CuCdLa₂ [P4/mmm], in the La₂AgCu lattice by PET-OMat-S (machine-learned potential) -> frequency of the lowest Γ-point optical mode (negative values denote imaginary frequencies) 69.68 cm⁻¹
SnNi₂ [Pmmn] by HISS -> computed bandgap energy 0.00 eV
Ca₃AsBr₃ [Pm3̄m] by DFT-LDA -> static dielectric constant 11.1
zinc-blende GaN [F-43m], -2% biaxial strain in the (110) plane by GFN1-xTB (tight binding) -> E(ε) − E(0) 6.693 meV/atom, mean in-plane normal stress in the tension-positive convention -4.253 GPa
RuInTlH₆ [P312] by MACE-MPA-0 (machine-learned potential) -> bulk modulus K 47 GPa
Sr2AuN [R3m] by M08-HX -> computed smallest valence-to-conduction band gap at the same k-point 3.628 eV
PdLaSi [I4₁md], +2.25% uniaxial deformation along [110] by r2SCAN meta-GGA -> avg. transverse strain ε_T -0.723 %
ordered BiTe₀.₅S₁.₅ [P1] by DFT (PBEsol) -> bulk modulus K 21 GPa
ordered WSe₀.₇₅S₀.₂₅Te [Cm] by r²SCAN+D3(BJ) -> calculated density 9.023 g/cm3, average nearest-neighbour interatomic distance 2.550 Å, length of lattice vector a 11.71 Å, unit cell dimension b 6.789 Å, c-axis lattice parameter 8.208 Å, β angle of the conventional unit cell 121.3 °
Zr₂Ti [I4/mmm] by r2SCAN meta-GGA -> average DOS within approximately ±0.2 eV of the Fermi level 1.296 states/eV per atom, average band velocity magnitude at E_F 2.792 10⁵ m/s, Drude plasma energy ħω_p averaged over directions 4.320 eV, intraband plasma frequency ω_p (E ∥ ab) 4.146 eV, unscreened plasma frequency along c 4.650 eV, ρ × λ (directional average) 9.197 10⁻¹⁶ Ω m²
Tl₂MgCaCl₆ [R3̄] by GAM -> mean atomic volume 28.4 A^3/atom
TiLa₂Te [R3̄m], in the La₂IrTe lattice by DFT (PBEsol) (remark: without LO-TO splitting) -> top zone-centre optical mode 162 cm⁻¹
PtNiSi [P3m1], +2.4% uniaxial strain along [1-100] by N12 (remark: doubtful: it relaxed to a cell whose proportions differ from the given one's by over 8%) -> average DOS within approximately ±0.2 eV of the Fermi level 0.451 states/eV per atom, E(ε) − E(0) 2.211 meV/atom, stress along the uniaxial loading direction (positive for tension) 2.187 GPa
ZrTe2S6 [C2/m], -2% biaxial strain in the (001) plane by r²SCAN+D3(BJ) -> length of lattice vector a 11.82 Å, unit cell dimension b 3.673 Å, c-axis lattice parameter 10.68 Å, calculated density 4.209 g/cm3, average nearest-neighbour interatomic distance 2.599 Å, min. Zr–1NN distance 2.574 Å
Zn₃Au₂IrZr₃ [P6̄2m] by MACE-MPA-0 (machine-learned potential) -> bulk modulus K 117 GPa
NbCaSbO₆ [Cm] by WC -> effective mass of electrons 0.72 mₑ